Simulation summary

1. Br6FrTl5 (C2/m, No. 12): r2SCAN+rVV10 shifted to the HSE06 gap refractive index at long wavelengths 2.09, electronic permittivity 4.35, refractive index at 589 nm 2.19, birefringence at long wavelengths 0.015, birefringence at 589 nm 0.017, Abbe number 14